[DFT-LDA] AuCu I, Ti_Cu, 1 out of 16: DOS near EF (about ±0.4 eV) = 0.341 states/eV per atom
[r²SCAN-L] RuRhAl₂ [No. 225], neutral Al_Rh, 32-atom cell, chemical potentials of the pure elements (remark: doubtful: it includes the strain energy of another functional's geometry): formation energy = 1.43 eV